Simulation summary

| Formula | System | Theory | Remark | Wave number (harmonic) [1/cm] |
|---|---|---|---|---|
| (101) surface of α-cristobalite SiO<sub>2</sub> with 4.9 Q³ silanols/nm² | band of the torsion of OH bonded to Si (mixed with the skeletal bend at C bonded to three C and Ru; one mode per cell) at the reacting site after the step O-H* + Ru(EtCp)(dmpd) → O-Ru(dmpd)* + EtCpH (dmpd = 2,4-dimethylpentadienyl), 1.6 nm² cell | PBEsol | such values missed their lab check in r2SCAN+rVV10; the product may have lower forms; less sure, as it couples to atoms that were held | 588 |